When a Ga atom (bonded to 5 O; to 4 O without the defect; 2.50 Å from the defect) at an O vacancy (charge +2; the missing O was bonded to 2 In and 1 Ga; nearest metals In at 2.0 Å, Ga at 2.1 Å, Ga at 2.5 Å, In at 2.7 Å and Ga at 3.3 Å) in amorphous InGaZnO₄ cooled from the melt at 3 K/ps is calculated with HSE06 on r2SCAN geometries (remark: such values missed their lab check; a learned potential made the glass; the sign means little, as η is near 1), the quadrupole coupling C_Q of ⁷¹Ga is 18.1 MHz. We ran r²SCAN on a Ga atom (bonded to 4 O at 1.82 to 1.88 Å) (the 4th highest in coupling of 4 such) in amorphous gallium-zinc oxide (2:1 Ga:Zn) (defect-free, quenched sample 3) (remark: such values missed their lab check; a learned potential made the glass) and found that its quadrupole coupling C_Q of ⁷¹Ga is -14.6 MHz and its field-gradient asymmetry η is 0.82. We ran LAK on r2SCAN geometries on a Ga atom (bonded to 4 O; 2.59 Å from the defect) at interstitial H (charge -1; as a hydroxyl; nearest metals Zn at 2.4 Å, In at 2.6 Å, Ga at 2.6 Å, Ga at 2.6 Å and Zn at 2.7 Å) in amorphous 1:3:6 indium-gallium-zinc oxide (remark: such values missed their lab check; a learned potential made the glass; metals trap two of the electrons, and in HSE06 such forms are almost never as stable as charge +1) and found that its quadrupole coupling C_Q of ⁷¹Ga is -7.5 MHz. When a Ga atom (bonded to 4 O; 3.38 Å from the defect) at interstitial H (charge -1; as H on metal; nearest metals Ga at 1.6 Å, Ga at 2.9 Å, In at 2.9 Å, In at 3.0 Å and Ga at 3.2 Å) in amorphous indium-gallium oxide (3:1 In:Ga) is calculated with HSE06 on r2SCAN geometries (remark: such values missed their lab check; a learned potential made the glass; usually not the lowest form at this charge), the quadrupole coupling C_Q of ⁷¹Ga is 25.6 MHz. When a Ga atom (bonded to 4 O at 1.81 to 1.95 Å) in amorphous gallium-zinc oxide (5:1 Ga:Zn) (defect-free, quenched sample 7) is calculated with r²SCAN (remark: such values missed their lab check; a learned potential made the glass), the quadrupole coupling C_Q of ⁷¹Ga is 28.3 MHz and the field-gradient asymmetry η is 0.05. We ran LAK on r2SCAN geometries on a Ga atom (bonded to 5 O; 3.82 Å from the defect) at an O vacancy holding one H (charge -1; as H on metal; the missing O was bonded to 1 In and 2 Ga; nearest metals Ga at 1.6 Å, Ga at 1.6 Å, In at 2.3 Å, In at 3.4 Å and Ga at 3.6 Å) in amorphous indium-gallium oxide (1:1 In:Ga) (remark: such values missed their lab check; a learned potential made the glass; metals trap two of the electrons, and in HSE06 such forms are almost never as stable as charge +1) and found that its quadrupole coupling C_Q of ⁷¹Ga is 14.0 MHz. We ran r²SCAN on a Ga atom (bonded to 5 O; 3.47 Å from the defect) at an O vacancy holding two H (charge 0; as two H on metals; the missing O was bonded to 1 In, 1 Ga and 1 Zn; nearest metals Ga at 1.7 Å, Zn at 2.1 Å, In at 2.3 Å, Ga at 3.3 Å and Ga at 3.7 Å) in amorphous 1:4:1 indium-gallium-zinc oxide (remark: such values missed their lab check; a learned potential made the glass) and found that its quadrupole coupling C_Q of ⁷¹Ga is 23.5 MHz and its field-gradient asymmetry η is 0.20. When a Ga atom (bonded to 4 O; 3.09 Å from the defect) at an O vacancy holding one H (charge +1; as H on metal; the missing O was bonded to 2 Ga and 1 Zn; nearest metals Zn at 1.9 Å, Ga at 2.0 Å, Ga at 3.1 Å, Zn at 3.3 Å and Zn at 3.5 Å) in amorphous Ga-Zn oxide (Ga:Zn = 1:1) is calculated with r²SCAN (remark: such values missed their lab check; a learned potential made the glass), the quadrupole coupling C_Q of ⁷¹Ga is 16.6 MHz and the field-gradient asymmetry η is 0.67. We ran r²SCAN on a Ga atom (bonded to 4 O; to 5 O without the defect; 2.27 Å from the defect) at an O vacancy (charge +2; the missing O was bonded to 1 In and 3 Ga; nearest metals Ga at 1.8 Å, Ga at 2.3 Å, In at 2.8 Å, Ga at 3.2 Å and Ga at 3.5 Å) in amorphous In-Ga oxide (In:Ga = 1:2) (remark: such values missed their lab check; a learned potential made the glass; the sign means little, as η is near 1) and found that its quadrupole coupling C_Q of ⁷¹Ga is 23.9 MHz and its field-gradient asymmetry η is 0.97. When a Ga atom (bonded to 4 O; 2.40 Å from the defect) at an O vacancy holding two H (charge 0; as two H on metals; the missing O was bonded to 3 Ga; nearest metals Ga at 1.7 Å, Ga at 2.1 Å, Ga at 2.9 Å, Ga at 3.2 Å and Ga at 3.5 Å) in amorphous form of Ga₂O₃ is calculated with LAK on r2SCAN geometries (remark: such values missed their lab check; a learned potential made the glass), the quadrupole coupling C_Q of ⁷¹Ga is -17.9 MHz. When a Ga atom (neighbours O at 1.82, 1.86 and 1.90 Å; H at 1.58 Å; nearest metal Ga at 2.96 Å; 1.58 Å from the defect) at an O vacancy holding one H (charge +1; as H on metal; the missing O was bonded to 1 Ga and 2 Zn; nearest metals Ga at 1.7 Å, Zn at 2.0 Å, Zn at 2.1 Å, Ga at 3.0 Å and Zn at 3.4 Å) in amorphous gallium-zinc oxide (1:2 Ga:Zn) is calculated with r²SCAN (remark: such values missed their lab check; a learned potential made the glass), the quadrupole coupling C_Q of ⁷¹Ga is -16.8 MHz and the field-gradient asymmetry η is 0.88. When a Ga atom (bonded to 4 O; 3.00 Å from the defect) at an O vacancy with one H 3.2 Å away (charge -1; as H on metal; the missing O was bonded to 3 Ga; the metals nearest to the vacant site are Ga at 1.6 Å, In at 1.8 Å, Ga at 2.1 Å, Ga at 3.1 Å and Ga at 3.4 Å) in amorphous In-Ga oxide (In:Ga = 1:5) is calculated with LAK on r2SCAN geometries (remark: such values missed their lab check; a learned potential made the glass; metals trap two of the electrons, and in HSE06 such forms are almost never as stable as charge +1), the quadrupole coupling C_Q of ⁷¹Ga is -19.6 MHz. When a Ga atom (bonded to 4 O at 1.81 to 1.86 Å) in amorphous 2:3:1 indium-gallium-zinc oxide (defect-free, quenched sample 3) is calculated with HSE06 on r2SCAN geometries (remark: such values missed their lab check; a learned potential made the glass), the quadrupole coupling C_Q of ⁷¹Ga is 23.9 MHz. When a Ga atom (bonded to 5 O; 3.82 Å from the defect) at an O vacancy holding one H (charge -1; as H on metal; the missing O was bonded to 1 In and 2 Ga; nearest metals Ga at 1.9 Å, In at 2.0 Å, Ga at 2.5 Å, Zn at 2.7 Å and In at 3.1 Å) in amorphous In-Ga-Zn oxide (In:Ga:Zn = 1:2:1) is calculated with HSE06 on r2SCAN geometries (remark: such values missed their lab check; a learned potential made the glass; metals trap two of the electrons, and in HSE06 such forms are almost never as stable as charge +1; includes a lasting rearrangement of the glass), the quadrupole coupling C_Q of ⁷¹Ga is 20.1 MHz. We ran LAK on r2SCAN geometries on a Ga atom (bonded to 5 O; to 6 O without the defect; 2.09 Å from the defect) at an O vacancy (charge 0; the missing O was bonded to 1 In and 2 Ga; nearest metals Ga at 1.5 Å, In at 2.1 Å, Ga at 2.1 Å, In at 3.0 Å and In at 3.5 Å) in amorphous In-Ga oxide (In:Ga = 2:1) (remark: such values missed their lab check; a learned potential made the glass) and found that its quadrupole coupling C_Q of ⁷¹Ga is -18.2 MHz. We ran LAK on r2SCAN geometries on a Ga atom (bonded to 5 O; 3.36 Å from the defect) at an O vacancy holding two H (charge 0; as two H on metals; the missing O was bonded to 2 In and 1 Ga; nearest metals In at 1.8 Å, Ga at 2.0 Å, In at 2.9 Å, Zn at 3.1 Å and In at 3.3 Å) in amorphous 3:1:1 indium-gallium-zinc oxide (remark: such values missed their lab check; a learned potential made the glass; includes a lasting rearrangement of the glass) and found that its quadrupole coupling C_Q of ⁷¹Ga is -17.7 MHz. We ran HSE06 on r2SCAN geometries on a Ga atom (bonded to 4 O at 1.83 to 1.89 Å) (the higher in coupling of 2 such) in amorphous In-Ga-Zn oxide (In:Ga:Zn = 1:3:2) (defect-free, quenched sample 8) (remark: such values missed their lab check; a learned potential made the glass) and found that its quadrupole coupling C_Q of ⁷¹Ga is 13.7 MHz.